Relaxed structures from a DFT study of Ru on Ge's site in Ge4SeS3 (P-1)

They can include metastable forms and reference structures, such as a clean host or a free molecule. Learned potentials proposed many of the starting structures, and made any amorphous part.

A periodic cell (Ge31RuS24Se8, charge -2, net moment 2 μB), relaxed in HSE06:
64
Lattice="2.3529 -11.3034 -0.0003 -11.5463 -0.0593 -0.0006 -3.515 2.8268 -10.6645" pbc="T T T"
Ge -6.592 -7.19 -9.925
Ge -4.68 -4.898 -9.862
Ge -12.488 -7.504 -9.434
Ge -10.231 -4.678 -9.354
Ge -7.996 -1.82 -9.408
Ge -2.362 -1.729 -9.428
Ge -5.637 0.918 -9.414
Ge -11.521 1.112 -9.408
S -3.368 -7.896 -9.255
S -7.011 -4.914 -9.217
S -9.354 -7.863 -9.127
S -12.598 -5.081 -9.085
S -10.372 -2.25 -9.091
S -4.674 -2.05 -9.136
S -13.887 0.627 -9.085
S -8.047 0.584 -9.118
S -4.032 -5.072 -7.396
Se -6.339 -7.768 -7.326
S -10.929 0.62 -7.08
S -9.719 -5.082 -7.029
Se -1.768 -2.139 -6.957
S -5.189 0.701 -7.031
Se -0.63 -7.779 -6.903
Ge -3.894 -7.388 -6.896
Se -7.513 -2.161 -6.939
Ge -9.614 -7.511 -6.813
Ge -7.326 -4.718 -6.824
Ge -1.742 -4.692 -6.799
Ge -10.794 -1.778 -6.762
Ge -4.984 -1.73 -6.826
Ge -8.566 1.065 -6.81
Ge -2.818 1.007 -6.745
Ge -7.732 -6.734 -3.96
Ge -5.357 -3.837 -3.976
Ge -11.14 -3.905 -3.93
Ge -8.858 -1.071 -3.935
Ge -10.034 -9.492 -3.8
Se -5.21 -6.368 -3.799
Ge -3.144 -1.017 -3.831
Ge -3.841 -9.468 -3.717
S -7.623 -9.119 -3.658
Ge -1.891 -7.008 -3.686
S -2.999 -3.457 -3.668
Se -12.153 -0.733 -3.735
Se -6.333 -0.712 -3.659
Se -10.955 -6.436 -3.643
S -8.769 -3.483 -3.643
S -1.678 -9.202 -2.75
S -4.755 -9.096 -1.554
S -8.052 -6.308 -1.597
S -5.827 -3.554 -1.614
S -0.09 -3.449 -1.598
S -9.306 -0.641 -1.597
S -2.412 -6.2 -1.513
S -3.404 -0.814 -1.454
S 1.282 -9.174 -1.431
Ge -7.135 -9.52 -1.299
Ge -4.785 -6.665 -1.278
Ge -8.207 -3.905 -1.299
Ge -2.504 -3.77 -1.307
Ge -11.669 -1.095 -1.276
Ge -10.388 -6.875 -1.169
Ge -5.737 -1.152 -1.193
Ru -0.938 -9.824 -0.485

A periodic cell (Ge31RuS24Se8), relaxed in DD-RSH-CAM:
64
Lattice="2.3529 -11.3034 -0.0003 -11.5463 -0.0593 -0.0006 -3.515 2.8268 -10.6645" pbc="T T T"
Ge -6.742 -7.217 -9.667
Ge -12.548 -7.443 -9.593
Ge -4.714 -4.749 -9.63
Ge -13.739 -1.896 -9.494
Ge -8.046 -1.786 -9.472
Ge -11.367 0.976 -9.46
Ge -5.692 0.962 -9.545
Ge -10.272 -4.626 -9.397
S -3.405 -7.863 -9.259
S -9.041 -7.869 -9.244
S -4.589 -2.352 -9.243
S -13.77 0.551 -9.177
S -12.637 -5.042 -9.102
S -7.028 -4.918 -9.107
S -10.407 -2.213 -9.097
S -8.08 0.62 -9.139
S -4.02 -5.073 -7.336
Se -6.3 -7.775 -7.221
S -5.094 0.575 -7.18
Se -0.502 -7.836 -7.07
S -10.904 0.62 -7.085
S -9.771 -5.071 -7.049
Se -1.766 -2.152 -6.973
Se -7.521 -2.119 -6.977
Ge -3.831 -7.407 -6.884
Ge -9.53 -7.481 -6.84
Ge -1.684 -4.69 -6.787
Ge -4.975 -1.826 -6.849
Ge -2.727 0.942 -6.842
Ge -8.537 1.006 -6.798
Ge -7.423 -4.647 -6.687
Ge -10.788 -1.781 -6.737
Ge -7.79 -6.724 -3.933
Ge -11.136 -3.921 -3.937
Ge -5.381 -3.791 -3.941
Ge -8.849 -1.073 -3.941
Ge -10.118 -9.523 -3.758
Se -5.247 -6.344 -3.803
Ge -3.139 -0.934 -3.786
Ge -3.877 -9.453 -3.709
Ge -1.918 -6.99 -3.698
Se -10.963 -6.465 -3.65
S -8.759 -3.492 -3.664
Se -12.137 -0.752 -3.729
Se -6.31 -0.704 -3.659
S -7.727 -9.11 -3.614
S -3.024 -3.368 -3.628
S -1.732 -9.157 -2.731
S -8.105 -6.308 -1.57
S -5.838 -3.506 -1.576
S -0.065 -3.49 -1.596
S -9.272 -0.66 -1.598
S -4.786 -9.083 -1.545
S -2.437 -6.185 -1.521
S -3.412 -0.665 -1.366
Ge -7.126 -9.543 -1.289
S 1.13 -9.204 -1.341
Ge -4.822 -6.641 -1.306
Ge -8.231 -3.889 -1.314
Ge -2.487 -3.79 -1.307
Ge -11.625 -1.14 -1.273
Ge 1.095 -6.804 -1.169
Ge -5.764 -1.091 -1.184
Ru -1.015 -9.758 -0.457

A periodic cell (Ge31RuS24Se8, charge -1, net moment 1 μB), relaxed in DD-RSH-CAM:
64
Lattice="2.3529 -11.3034 -0.0003 -11.5463 -0.0593 -0.0006 -3.515 2.8268 -10.6645" pbc="T T T"
Ge -6.67 -7.19 -9.91
Ge -4.716 -4.804 -9.64
Ge -12.495 -7.516 -9.453
Ge -13.758 -1.901 -9.461
Ge -5.707 0.954 -9.504
Ge -8.021 -1.811 -9.431
Ge -11.496 1.08 -9.429
Ge -10.233 -4.679 -9.342
S -3.388 -7.875 -9.239
S -4.578 -2.372 -9.226
S -9.327 -7.872 -9.144
S -12.602 -5.095 -9.063
S -7.034 -4.892 -9.137
S -10.381 -2.253 -9.078
S -13.867 0.528 -9.131
S -8.088 0.597 -9.116
Se -6.366 -7.77 -7.313
S -4.024 -5.1 -7.328
S -5.15 0.546 -7.135
S -10.945 0.614 -7.076
S -9.766 -5.095 -7.002
Se -0.623 -7.858 -6.93
Ge -3.919 -7.439 -6.871
Se -7.516 -2.162 -6.943
Se -1.758 -2.178 -6.948
Ge -9.61 -7.534 -6.804
Ge -1.686 -4.723 -6.767
Ge -4.985 -1.858 -6.839
Ge -2.797 0.913 -6.786
Ge -8.587 1.059 -6.788
Ge -7.394 -4.716 -6.727
Ge -10.782 -1.78 -6.736
Ge -7.721 -6.722 -3.946
Ge -11.122 -3.901 -3.922
Ge -5.357 -3.785 -3.931
Ge -8.851 -1.053 -3.918
Ge -10.01 -9.482 -3.785
Se -5.193 -6.33 -3.79
Ge -3.143 -0.924 -3.752
Ge -3.828 -9.444 -3.678
Ge -1.873 -6.989 -3.692
Se -12.141 -0.73 -3.711
S -7.599 -9.111 -3.639
Se -10.929 -6.437 -3.642
S -8.749 -3.469 -3.64
S -3.008 -3.363 -3.617
Se -6.313 -0.695 -3.63
S -1.661 -9.16 -2.726
S -8.041 -6.286 -1.579
S -5.819 -3.502 -1.558
S -0.064 -3.469 -1.582
S -9.288 -0.64 -1.571
S -4.75 -9.069 -1.518
S -2.403 -6.183 -1.512
S 1.298 -9.166 -1.408
Ge -7.138 -9.512 -1.274
Ge -4.782 -6.63 -1.276
Ge -8.211 -3.883 -1.289
Ge -2.478 -3.784 -1.287
Ge -11.641 -1.114 -1.251
S -3.417 -0.685 -1.344
Ge -10.375 -6.882 -1.17
Ge -5.763 -1.108 -1.153
Ru -0.951 -9.751 -0.449

A periodic cell (Ge31RuS24Se8, charge -2), relaxed in DD-RSH-CAM with forces of up to 0.10 eV/Å left:
64
Lattice="2.3529 -11.3034 -0.0003 -11.5463 -0.0593 -0.0006 -3.515 2.8268 -10.6645" pbc="T T T"
Ge -6.605 -7.262 -10.092
Ge -4.764 -4.885 -9.634
Ge -2.236 -1.851 -9.457
Ge -5.734 0.98 -9.498
Ge -12.458 -7.569 -9.379
Ge -7.997 -1.822 -9.409
Ge -11.546 1.145 -9.393
Ge -10.209 -4.714 -9.322
S -3.391 -7.869 -9.214
S -7.06 -4.884 -9.16
S -4.579 -2.388 -9.219
S -9.525 -7.857 -9.056
S -12.585 -5.133 -9.062
S -10.36 -2.273 -9.083
S -13.901 0.511 -9.116
S -8.106 0.595 -9.1
Se -6.4 -7.768 -7.288
S -4.042 -5.119 -7.319
S -5.174 0.539 -7.131
S -10.962 0.613 -7.057
S -9.776 -5.088 -6.978
Se -1.749 -2.198 -6.953
Se -7.513 -2.171 -6.924
Ge -4.987 -1.866 -6.85
Se -0.705 -7.867 -6.84
Ge -3.963 -7.46 -6.845
Ge -7.381 -4.744 -6.779
Ge -1.696 -4.748 -6.781
Ge -2.832 0.902 -6.77
Ge -8.6 1.087 -6.768
Ge -9.677 -7.538 -6.749
Ge -10.777 -1.783 -6.75
Ge -7.674 -6.722 -3.989
Ge -5.337 -3.77 -3.953
Ge -11.108 -3.891 -3.912
Ge -8.858 -1.035 -3.912
Ge -9.938 -9.474 -3.841
Se -5.159 -6.311 -3.815
Ge -3.791 -9.421 -3.696
S -7.511 -9.12 -3.686
Ge -1.858 -6.969 -3.693
Ge -3.157 -0.887 -3.716
Se -12.148 -0.722 -3.71
Se -6.321 -0.675 -3.664
Se -10.914 -6.425 -3.643
S -8.739 -3.453 -3.623
S -2.995 -3.334 -3.621
S -1.622 -9.131 -2.717
S -8.005 -6.291 -1.609
S -5.779 -3.529 -1.58
S -0.065 -3.452 -1.578
S -9.297 -0.613 -1.56
S 1.403 -9.181 -1.485
S -4.722 -9.046 -1.547
S -2.396 -6.164 -1.515
Ge -7.15 -9.473 -1.309
Ge -4.772 -6.617 -1.286
Ge -8.169 -3.9 -1.283
Ge -2.483 -3.767 -1.287
S -3.455 -0.666 -1.321
Ge -10.34 -6.918 -1.174
Ge -11.65 -1.09 -1.243
Ge -5.824 -1.132 -1.172
Ru -0.921 -9.707 -0.417

A periodic cell (Ge31RuS24Se8, charge +1, net moment 1 μB), relaxed in DD-RSH-CAM:
64
Lattice="2.3529 -11.3034 -0.0003 -11.5463 -0.0593 -0.0006 -3.515 2.8268 -10.6645" pbc="T T T"
Ge -1.133 -7.35 -9.451
Ge -6.841 -7.419 -9.367
Ge -8.078 -1.783 -9.431
Ge -2.235 -1.815 -9.432
Ge -11.45 0.996 -9.376
Ge -5.734 1.03 -9.369
Ge -4.605 -4.71 -9.346
Ge -10.324 -4.622 -9.333
S -9.194 -7.871 -9.068
S -4.627 -2.29 -9.134
S -10.447 -2.206 -9.075
S -13.858 0.579 -9.12
S -8.102 0.653 -9.082
S -3.445 -7.881 -9.045
S -12.744 -5.024 -9.044
S -6.981 -5.012 -8.983
S -5.146 0.577 -7.071
Se -0.562 -7.812 -6.988
S -9.837 -5.018 -6.98
S -4.029 -5.045 -7.022
S -10.961 0.608 -7.011
Se -6.352 -7.824 -6.899
Se -7.564 -2.135 -6.93
Se -1.795 -2.124 -6.898
Ge -2.757 0.946 -6.777
Ge -9.621 -7.42 -6.686
Ge -3.855 -7.434 -6.682
Ge -1.672 -4.648 -6.698
Ge -10.814 -1.788 -6.705
Ge -5.036 -1.825 -6.742
Ge -8.589 0.947 -6.713
Ge -7.473 -4.654 -6.62
Ge -4.133 -9.541 -4.189
Ge -1.833 -6.721 -4.127
Ge -11.094 -3.819 -3.963
Ge -8.889 -1.109 -3.976
S -1.759 -9.143 -3.875
Ge -7.659 -6.807 -3.879
Ge -5.27 -3.824 -3.854
Ge -9.95 -9.484 -3.816
Se -10.92 -6.353 -3.802
Ge -3.114 -1.021 -3.794
Se -6.376 -0.738 -3.793
Se -5.136 -6.379 -3.682
S -8.723 -3.5 -3.651
Se -12.166 -0.706 -3.617
S -7.558 -9.185 -3.44
S -2.921 -3.416 -3.427
S -4.207 -9.221 -1.742
Ru -1.63 -9.174 -1.66
S -2.161 -6.68 -1.671
S 0.752 -9.012 -1.578
S -8.128 -6.318 -1.559
S -9.206 -0.733 -1.557
S 0.055 -3.494 -1.541
S -5.829 -3.427 -1.546
S -3.68 -0.197 -1.547
Ge -4.533 -6.871 -1.257
Ge 1.021 -6.652 -1.276
Ge -8.207 -3.889 -1.282
Ge -5.945 -0.969 -1.261
Ge -6.788 -9.687 -1.168
Ge -2.227 -4.037 -1.126
Ge -11.587 -1.13 -1.141

A periodic cell (Ge31RuS24Se8, charge -2, net moment 2 μB), relaxed in DD-RSH-CAM:
64
Lattice="2.3529 -11.3034 -0.0003 -11.5463 -0.0593 -0.0006 -3.515 2.8268 -10.6645" pbc="T T T"
Ge -6.613 -7.188 -9.917
Ge -4.682 -4.881 -9.85
Ge -12.491 -7.503 -9.443
Ge -10.23 -4.679 -9.359
Ge -8 -1.819 -9.417
Ge -2.362 -1.733 -9.437
Ge -5.639 0.918 -9.421
Ge -11.516 1.111 -9.416
S -3.37 -7.896 -9.252
S -7.017 -4.909 -9.216
S -9.351 -7.859 -9.129
S -12.6 -5.078 -9.088
S -10.376 -2.25 -9.093
S -4.679 -2.055 -9.139
S -13.885 0.626 -9.093
S -8.051 0.587 -9.122
S -4.036 -5.069 -7.389
Se -6.345 -7.764 -7.318
S -10.931 0.62 -7.079
S -9.72 -5.082 -7.025
Se -1.77 -2.135 -6.956
S -5.189 0.699 -7.031
Se -0.633 -7.776 -6.9
Ge -3.892 -7.389 -6.889
Se -7.517 -2.156 -6.937
Ge -9.613 -7.512 -6.806
Ge -7.327 -4.717 -6.813
Ge -1.741 -4.692 -6.795
Ge -10.792 -1.779 -6.756
Ge -4.983 -1.732 -6.82
Ge -8.566 1.062 -6.807
Ge -2.815 1.005 -6.743
Ge -7.732 -6.733 -3.965
Ge -5.357 -3.837 -3.98
Ge -11.143 -3.903 -3.934
Ge -8.862 -1.07 -3.94
Ge -10.031 -9.489 -3.803
Se -5.206 -6.372 -3.805
Ge -3.146 -1.023 -3.838
Ge -3.839 -9.469 -3.722
S -7.617 -9.119 -3.662
Ge -1.89 -7.006 -3.69
S -2.997 -3.466 -3.673
Se -12.149 -0.736 -3.736
Se -6.332 -0.716 -3.664
Se -10.949 -6.436 -3.647
S -8.77 -3.483 -3.646
S -1.674 -9.204 -2.76
S -4.75 -9.098 -1.55
S -8.047 -6.307 -1.594
S -5.825 -3.557 -1.609
S -0.088 -3.452 -1.593
S -9.302 -0.641 -1.594
S -2.409 -6.204 -1.508
S -3.401 -0.821 -1.459
S 1.288 -9.172 -1.432
Ge -7.136 -9.518 -1.294
Ge -4.784 -6.664 -1.273
Ge -8.208 -3.903 -1.295
Ge -2.506 -3.768 -1.303
Ge -11.666 -1.096 -1.269
Ge -10.383 -6.873 -1.162
Ge -5.735 -1.155 -1.189
Ru -0.938 -9.825 -0.488
